First-principles data

Crystal & System & Functional & Remark & Result \\
\hline
AlN in the NaCl (B1) structure containing 16.7% beryllium and 16.7% titanium on the metal sites & fully relaxed, single Al$_{32}$Be$_{8}$Ti$_{8}$N$_{48}$ SQS & r2SCAN+rVV10 & the same calculation in HSE06 missed its lab check & calculated electronic band gap (counting any defect levels) 1.40 eV \\
GaN in the NaCl (B1) structure containing 25% magnesium and 8.33% molybdenum on the metal sites & fully relaxed, single Ga$_{32}$Mg$_{12}$Mo$_{4}$N$_{48}$ SQS & r2SCAN+rVV10 & the same calculation in HSE06 missed its lab check & calculated electronic band gap (counting any defect levels) 1.32 eV \\
rs-MgO (16-f.u. supercell, 12 Mg replaced with Be) & most stable configuration found, cell and ions fully relaxed, C2/m symmetry & DD-PBE0 on r2SCAN+rVV10 geometries & not checked against measurements; the rock-salt cell is probably only metastable; the structure is a saddle, not a minimum & calculated electronic band gap 8.78 eV \\
Ca/Sn co-substituted wurtzite GaN with cation-site fractions of 16.7% Ca and 16.7% Sn & fully relaxed, single Ga$_{32}$Ca$_{8}$Sn$_{8}$N$_{48}$ SQS & HSE06 on r2SCAN+rVV10 geometries & this method missed its lab check & calculated electronic band gap (counting any defect levels) 1.57 eV \\
rutile TiO2 with 2 In for Ti and 1 Mo for Ti in 16 formula units & lowest arrangement found, stress-free, space group P1 & DD-PBE0 on r2SCAN+rVV10 geometries & not checked against measurements; the rutile cell can't hold a distortion that may lower it & calculated electronic band gap 2.95 eV \\
Ca/Ti co-substituted wurtzite Al$_{0.67}$Sc$_{0.33}$N with cation-site fractions of 8.33% Ca and 8.33% Ti & unstressed, one Al$_{24}$Sc$_{16}$Ti$_{4}$Ca$_{4}$N$_{48}$ SQS, +P to −P along the lowest unconstrained path located, 48 f.u. switched & HSE06 on r2SCAN+rVV10 geometries & - & calculated electronic band gap (at the transition state) 2.01 eV \\
AlInS$_{3}$ quintuple layer of α-In$_{2}$Se$_{3}$ type (S-In-S-Al-S from the top) & polar initial geometry, 4-coordinated metal lower and 6-coordinated metal upper, then relaxed & DFT (r2SCAN) & not checked against measurements; another form is lower than the polar one & calculated electronic band gap 2.09 eV \\
Zn/Hf co-substituted wurtzite GaN with cation-site fractions of 16.7% Zn and 16.7% Hf & (0001) epitaxial film, +2% biaxial strain, alloy modeled by one Ga$_{32}$Zn$_{8}$Hf$_{8}$N$_{48}$ SQS, polarization reversal of 48 formula units along the lowest path found without constraints & HSE06 on r2SCAN+rVV10 geometries & - & calculated electronic band gap (at the transition state) 2.46 eV \\
Sr-doped polar orthorhombic Hf$_{0.5}$Zr$_{0.5}$O$_{2}$ (Pca2₁) with Sr on 3.12% of cation sites and charge-compensating vacancies on 1.56% of O sites & in-plane lattice fixed to the polar phase's (111) plane at +1% biaxial strain, most stable orientation of this phase, one Zr$_{16}$Hf$_{15}$SrO$_{63}$ special quasirandom structure & DFT (r2SCAN) & not checked against measurements & calculated electronic band gap (counting any defect levels) 4.08 eV \\
HfS$_{2}$ monolayer on a polar single-layer CuGaP$_{2}$Se$_{6}$ substrate & HfS$_{2}$(√3×√3)/polar layer(1×1), interlayer twist 30°, polar layer strained to commensurability, its Cu side at the interface, its dipole toward the interface & rev-vdW-DF2 with spin-orbit coupling & not checked against measurements & calculated electronic band gap 0.17 eV \\
an antiparallel bilayer of GaSe-type GaTe in AbbA BaaB stacking & sites lettered from the bottom, anions in capitals & r2SCAN+rVV10 & not checked against measurements & calculated electronic band gap 1.19 eV \\
Y-doped polar orthorhombic HfO$_{2}$ (Pca2₁) with Y on 6.25% of cation sites and charge-compensating vacancies on 1.56% of O sites & in-plane lattice fixed to the polar phase's (001) plane at -2% biaxial strain, most stable orientation of this phase, one Hf$_{30}$Y$_{2}$O$_{63}$ special quasirandom structure & HSE06 on r2SCAN+rVV10 geometries & not checked against measurements & calculated electronic band gap (counting any defect levels) 4.98 eV \\
α-PbO2-type TiO2 with 2 Al for Ti and 2 Cl for O in 8 formula units & lowest arrangement found, stress-free, space group P1 & HSE06 on r2SCAN+rVV10 geometries & not checked against measurements; the α-PbO2-type cell is partly reconstructed; the α-PbO2-type cell's phonons weren't tested & calculated electronic band gap 4.57 eV \\
polar orthorhombic (Pca21) ZrO$_{2}$ & epitaxially strained to the (011) plane of the polar phase at +1% biaxial strain, in its own lowest-energy orientation & DFT (LDA) & not checked against measurements & calculated electronic band gap 3.86 eV \\
polar orthorhombic (Pca21) ZrO2 with Ga on 6.25% of the cation sites and compensating vacancies on 1.56% of the O sites & (001) film at -3% biaxial strain, one quasi-random Zr30Ga2O63 cell, uniform polarization reversal through the tetragonal structure & HSE06 on r2SCAN+rVV10 geometries & - & calculated electronic band gap (at the transition state) 5.23 eV \\
antipolar Pbca-ZrO$_{2}$ with 3.12% of the host cations replaced by strontium and 3.12% by tungsten & fully relaxed, single Zr$_{30}$SrWO$_{64}$ SQS & DFT-PBEsol & not checked against measurements & calculated electronic band gap (counting any defect levels) 2.50 eV \\